the reaction Rh(MeCp)(chd)* → Rh(chd)* + (MeCp)* on Rh(211) precovered with 1.7 (MeCp) per nm², 1.78 nm² cell, chd: 1,3-cyclohexadiene by RPBE//rev-vdW-DF2 (remark: an adsorbed state may be short-lived; the layer has a lower arrangement that the search missed; the barrier may be far too high, as the top wasn't joined to the reactant; no saddle, as the path falls straight to the products; the reactant is unbound in this method, so this means little) -> Ea along the proposed path (from the adsorbed reactant) 1.17 eV
chlorinated α-Al2O3(0001) surface holding 5.1 bridging OH and 5.1 terminal Cl per nm², C atom (in C9H24HfN3; bonded to 3 H and N; one of 3 alike) of the adsorbed product of the step O-H* + Hf(NEtMe)4 → O-Hf(NEtMe)3* + HNEtMe, adsorbed at an areal density of 0.73/nm² by r²SCAN ΔSCF on r²SCAN+rVV10 geometries (remark: its lab check passed, but had no case like this; the product may have lower forms) -> EB(C 1s) (adsorbate-free surface E_vac = 0, calibrated to one experimental line) 292.17 eV
HZO (HfZrO4) (space group Pc, #7), substitutional La on the Zr site next to substitutional Ta on the Hf site (La_Zr–Ta_Hf), ferroelectric orthorhombic phase with alternating (001) planes of Hf and Zr, q = 0 by r²SCAN (remark: such values missed their lab check) -> initial-state chemical shift of the oxygen 1s binding energy for one atom 3.9 Å from the centre of the defect, referenced to the perfect lattice -0.26 eV, initial-state chemical shift of the oxygen 1s binding energy for one atom 4.2 Å from the centre of the defect, referenced to the perfect lattice -0.21 eV
CH2 on CH3-covered, Si-terminated TaSi2(10-12) (CH3 coverage 7.9 nm⁻²), 1.53 nm² of surface per periodic cell by rev-vdW-DF2 (remark: the surface itself rearranges; an adsorbed state may be short-lived; the layer has a lower arrangement that the search missed) -> net Bader charge of the adsorbate -1.39 e, Δφ on adsorption -0.15 eV, highest unscaled harmonic adsorbate frequency ω_max 2937 cm-1
dissociation of SiH3N(CH3)2* into SiH2N(CH3)2* and H* on the Si-terminated (112) surface of tetragonal WSi2 precovered with 14.5 Si/nm², 1.24 nm² of surface per periodic cell by r²SCAN+rVV10//rev-vdW-DF2 (remark: the same calculation in rev-vdW-DF2 missed its lab check on clean surfaces' barriers; the search may have missed a lower arrangement of the layer) -> forward barrier Ea,fwd, referenced to the adsorbed reactant 0.81 eV, ETS relative to the gas-phase reactant -0.47 eV
CuAu-I ordered InGaAs2, substitutional Zn on the Ga site next to H in an interstitial position (Zn_Ga–H_i), In and Ga in alternate (001) planes (the real alloy is mostly random), charge 0, Cs symmetry, local vibrational mode: the 3rd highest of 3, a bend or wag of H across its bond to As by r²SCAN -> KE(defect H)/KE(mode) 0.94, normalized kinetic energy distribution (KED) weight in the mode for a neighboring As atom 1.52 Å away from the defect's H 0.03, inclination to the c axis of the motion of the hydrogen atom in the defect 90 degrees
(0001)-oriented β-Si3N4 with surface concentrations of 6.0 × 10¹⁴ OH/cm² and 6.0 × 10¹⁴ NH/cm², intact adsorbed AlCl3, adsorbed at an areal density of 0.67/nm² by r²SCAN on r²SCAN+rVV10 geometries (remark: the surface is metastable, as it has a lower form; a bond of the surface opens) -> change in the vacuum energy level from the adsorbate-free to the adsorbate-covered surface 0.44 eV
amorphous SiO2 with 4.1 F/nm², ligand transfer F* + NbCl5 → Cl* + NbFCl4, which hands Cl to a top Si atom (originally bonded to 3 O and 1 F), simulation cell with a 1.45 nm² cross-section parallel to the surface by r²SCAN+rVV10 (remark: not checked against measurements; one patch of a glass that a learned potential made; the surface is metastable, as it has a lower form) -> adsorption energy before reaction (negative if bound) -0.70 eV, overall reaction energy, separated reactants to separated products 0.33 eV, energy of the adsorbed product state with respect to the separated reactants -0.14 eV, energy change on desorption of the gaseous product 0.47 eV
perovskite SrZrO3 with 1 Al for Zr and 1 Ta for Zr in 8 formula units, lowest arrangement found, stress-free, space group P-1 by GGA-PBEsol (remark: not checked against measurements) -> theoretical band gap 3.2 eV
single Mo_Si defect in the first atomic layer of Ti5Si3(0001) (Si/Ti termination) by rev-vdW-DF2 (remark: this method missed its lab check on pure metals) -> substitutional formation energy E_form (Mo supplied by solid molybdenum, Si removed to solid silicon) 2.40 eV, energy of segregation from the corresponding site 5.1 Å deep to this site (negative if favorable) -0.48 eV
amorphous mixed oxide of indium, gallium and zinc in the atomic proportions 5:1:6, O atom (bonded to 1 In and 2 Zn; 3.62 Å from the defect) at an O vacancy holding two H (charge +2; as one H on metal and a hydroxyl; the missing O was bonded to 1 In and 2 Zn; nearest metals Zn at 1.9 Å, Zn at 2.0 Å, In at 2.2 Å, Zn at 2.7 Å and Zn at 3.1 Å) by HSE06 on r²SCAN geometries (remark: such values missed their lab check; a learned potential made the glass) -> ¹⁷O NMR quadrupolar coupling parameter C_Q 4.38 MHz
BAs (space group F-43m) doped with Te to 1.1×10²¹ cm⁻³ (3.12% substitution of As), regularly spaced neutral dopants, constrained to the pristine r2SCAN cell, no SO coupling by TASK on r²SCAN geometries (remark: the same calculation in HSE06 missed its lab check) -> m*_opt (undoped host, rigid bands, same electron concentration) 0.347 m_0, bare plasma frequency ωp of the pristine host under rigid-band n-type doping to the same carrier density 2.13 eV
C on O's site near the interface of amorphous SiO2 on β-Ga2O3(-201), 3.2 Å deep, β-Ga2O3 side of interface 1 by HSE (remark: one site in one model; a metastable level; includes a wider rearrangement of the stack; an unsure charge correction; this method missed its lab check) -> ε(+5/+4) − E_VBM(β-Ga2O3) 0.44 eV
bilayer of MoSiGeN4 (N-Si-N-Mo-N-Ge-N from the bottom) on MoSi2N4 with its upper layer shifted 5/6 of the cell's long diagonal from AbBcBbA AbBcBbA stacking, sites lettered from the bottom, anions in capitals, strained to a common lattice, AbBcBbA BcCaCcB is at 1/3 by r²SCAN+rVV10 (remark: not checked against measurements) -> relative stacking energy (reference: AbBcBbA BcCaCcB) 39.86 meV per unit cell, van der Waals gap (distance between facing atomic planes) 3.257 Å, dipole potential step (upper vacuum relative to lower vacuum) -609.9 mV
cubic indium(III) oxide, substitutional Mn on the In site (Mn_In), on In bonded to 6 O at 2.18 Å on average, magnetization 3 μB per cell at charge +1 and 4 μB per cell at charge 0, not the lowest-energy form at charge 0 by r²SCAN + one-dimensional multiphonon theory with HSE06 coupling (remark: one charge would lose its carrier to a band; the host also self-traps holes; such values missed their lab check badly, and real capture can be far faster) -> direct nonradiative multiphonon hole capture cross section at T = 300 K, initial charge state 0 3.4e-17 cm²
Ti2AlC (space group P63/mmc), N trapped at a vacancy of Ti, N next to 2 Al and 2 Ti, one Al atom moved from its own site to a site of Ti by r²SCAN -> d_min(N-Al) 1.95 Å, d_min(N-Ti) 2.05 Å, off-centre distance of nitrogen from the closest ideal aluminum site (vacated) 1.67 Å
fluorinated hexagonal (wurtzite) ZnO(10-10) with a surface F density of 11.9 nm⁻², surface Zn atom (bonded to O and 2 F, and to O of the adsorbate; 0.9 Å below the adsorbate-free surface's top heavy atom) beside intact adsorbed EtOH, adsorbed at an areal density of 0.75/nm² by r²SCAN ΔSCF on r²SCAN+rVV10 geometries (remark: its lab check passed, but had no case like this; the surface is metastable, as it has a lower form) -> Zn 2p3/2 BE shift from the substrate signal -0.05 eV, Zn 2p3/2 core-level shift excluding final-state screening, relative to the same line of the substrate -0.76 eV, Zn 2p3/2 core-level shift from the substrate line (final-state part only) 0.71 eV
formation of Al(Cp)* and CH3CH(CH2)CH3* from Al(CH3CH(CH2)CH3)(Cp)* over the mixed Al/Ru-terminated (110) facet of RuAl by r²SCAN+rVV10//rev-vdW-DF2 (remark: this method puts whole depositions too far uphill; an adsorbate's ring lies on the surface, and has nearly left its metal; the slab's lower magnetic state isn't used) -> reaction energy for separately adsorbed reactants and products 0.00 eV
amorphous In-Ga-Zn oxide (In:Ga:Zn = 2:1:3), Ga atom (bonded to 4 O; 3.93 Å from the defect) at an O vacancy (charge 0; the missing O was bonded to 2 In, 1 Ga and 1 Zn; nearest metals In at 1.7 Å, Zn at 1.9 Å, Ga at 2.1 Å, In at 2.7 Å and Zn at 3.7 Å) by HSE06 on r²SCAN geometries (remark: such values missed their lab check; a learned potential made the glass; the sign means little, as η is near 1) -> gallium-71 quadrupolar coupling C_Q -13.9 MHz
interstitial O near the interface of SiO2 on the polar faces of 4H-SiC (model 3), 0.7 Å into the amorphous SiO2 from interface 1, the Si face, (0001), of 4H-SiC against SiO2, bonded to 1 C + 1 Si at charge +2, bonded to 2 Si at charge -2 by HSE (remark: one site in one model; this method missed its lab check) -> effective correlation energy U_eff at charge state +1 -0.33 eV
initially clean Al(100) with 3.1 O atoms added per nm², recoil ejection of O from the surface, oxygen at the very top of the slab, attached through 3 O–Al bonds, recoiling perpendicularly outward, 0 K, 1.27 nm² cell by r²SCAN+rVV10 on r²SCAN geometries (remark: the same calculation in r2SCAN missed its lab check on differences between elements' cohesive energies) -> energy required to fully detach neutral O without re-optimisation of any atomic positions 8.03 eV
reaction O2* → 2 O* on Ru(10-15) precovered with 2.2 tmm per nm², 1.35 nm² cell, tmm: trimethylenemethane by rev-vdW-DF2 (remark: this method missed its lab check on clean surfaces' barriers; counts from the reactant's rearranged layer; the search may have missed a lower arrangement of the layer; no saddle was found on the path; the clean surface's value is doubtful) -> shift in the gas-referenced energy maximum of the proposed path relative to the clean surface -0.18 eV
NiAl (space group Pm-3m), Ti-O pair (Ti on Al's site and O off-centre on a vacant Ni site), CsCl type structure, 108-site supercell by RPBE on rescaled r²SCAN geometries (remark: not checked against measurements; may include binding to the vacancy beside O) -> Eb of the most stable configuration found (Eb > 0 for attraction) 0.492 eV
glassy HfF4, reaction Hf* + 4 F* + 3 H(Me2amd)(g) → Hf vacancy + HfF(Me2amd)3(g) + 3 HF(g) (Me2amd = N,N'-dimethylacetamidinate) at a top Hf atom (originally bonded to 6 F), simulation cell with a 1.39 nm² cross-section parallel to the surface by rev-vdW-DF2//r²SCAN+rVV10 (remark: r2SCAN+rVV10 missed its lab check on which materials etch; one site of one small amorphous model) -> energy of the overall reaction per atom removed 3.54 eV
the reaction Sc(MeCp)* + H* → Sc* + MeCpH* on Sc/Si-terminated ScSi(010) (axes c < a < b), MeCpH: 1-methylcyclopentadiene by optB88-vdW//rev-vdW-DF2 (remark: the same calculation in rev-vdW-DF2 missed its lab check; the saddle is only one stage's, and another may be higher; a lower path, on which other bonds change too, may exist; DFT didn't follow the whole path) -> transition-state energy relative to the separately adsorbed reactants 2.48 eV
amorphous mixed oxide of indium, gallium and zinc in the atomic proportions 5:1:3, O atom (bonded to 3 In and 1 Zn; 3.86 Å from the defect) at an O vacancy holding two H (charge +2; as one H on metal and a hydroxyl; the missing O was bonded to 2 In, 1 Ga and 1 Zn; nearest metals In at 2.2 Å, Zn at 2.2 Å, In at 2.3 Å, Ga at 2.3 Å and In at 3.4 Å) by HSE06 on r²SCAN geometries (remark: such values missed their lab check; a learned potential made the glass) -> ¹⁷O NMR quadrupolar coupling parameter C_Q -3.07 MHz
amorphous Ga-Zn-O with Ga:Zn = 2:1, O atom (bonded to 3 Ga; 2.49 Å from the defect) at an O vacancy (charge +2; the missing O was bonded to 2 Ga and 1 Zn; nearest metals Ga at 1.8 Å, Zn at 2.3 Å, Ga at 2.4 Å, Ga at 3.1 Å and Ga at 3.1 Å) by LAK on r²SCAN geometries (remark: such values missed their lab check; a learned potential made the glass) -> ¹⁷O NMR quadrupolar coupling parameter C_Q 4.28 MHz
Ge–Ge scission by F⁻ in aqueous media (germanium modeled as the Ge(GeH3)(OH)2–GeH3 cluster), 1 M etchant, 6 more waters treated explicitly, associative channel by ωB97M-V/SMD//B3LYP-D4 (remark: this method missed its lab check) -> reactant-complex free energy at 25 °C, referenced to the free reactants 8.0 kJ/mol, activation free energy from the separated reactants to the first transition state (Ge–F bond formation) at 25 °C 36.8 kJ/mol, Gibbs energy change from the separated reactants to the first intermediate (adduct) at 25 °C 31.9 kJ/mol, free energy of the Ge–Ge cleavage transition state TS2 at 25 °C relative to the reactants at infinite separation 100.2 kJ/mol, ΔG of the second intermediate vs. separated reactants (bond broken, new group bound to the center, 25 °C) 85.8 kJ/mol, relative Gibbs energy of the third transition state (hydrogen transfer, 25 °C, separated reactants = 0) 105.7 kJ/mol
gas-phase protolysis TaH3Cp2 + CH3CH2OH → TaH2(CH3CH2O)Cp2 + H2 by transition-state theory with Eckart tunneling on PBE0-D3(BJ)//ωB97X-D3(BJ) (remark: the same calculation in ωB97M-V missed its lab check on rates) -> log10 k at 100 °C (high-pressure limit, k in cm³ molecule⁻¹ s⁻¹) -32.7, log10 k at 200 °C (high-pressure limit, k in cm³ molecule⁻¹ s⁻¹) -28.9, log10 k at 300 °C (high-pressure limit, k in cm³ molecule⁻¹ s⁻¹) -26.4, log10 k at 400 °C (high-pressure limit, k in cm³ molecule⁻¹ s⁻¹) -24.6
NH/TiN(111) (1 ML, bulk-continuation N sites), C atom (in C5H5Mg; bonded to H, 2 C and Mg; one of 5 alike) of the adsorbed product of the step N-H* + MgCp2 → N-Mg(C5H5)* + CpH, adsorbed at an areal density of 1.08/nm² by r²SCAN on r²SCAN+rVV10 geometries (remark: an idealized termination; the product may have lower forms) -> C Bader charge (ground state) -0.18 e, highest minus lowest initial-state C 1s core-level shift (CLS) among like atoms 0.06 eV
acid ionization [As(C6H4O2)(OH)](aq) ⇌ H⁺(aq) + [AsO(C6H4O2)]⁻(aq), ligand, in any protonation state: catecholate by PBE0-D3(BJ)/SMD//B3LYP-D4 with 12 explicit outer waters (remark: the same calculation in ωB97M-V/SMD missed its lab check; the method's mean absolute error on like measurements is 2.2 log units) -> acid ionization constant (pK_a) at 25 °C 4.7
the reaction SiH2I2* → SiHI2* + H* on Ru/Si-terminated CsCl-type RuSi(110) precovered with 5.1 I per nm², 0.97 nm² cell by harmonic transition-state theory on RPBE//rev-vdW-DF2 (remark: the layer rearranges into a higher form than its reference, and a lower one may exist) -> log10 kb (s⁻¹ per site, unit coverages) at 300 °C 7.4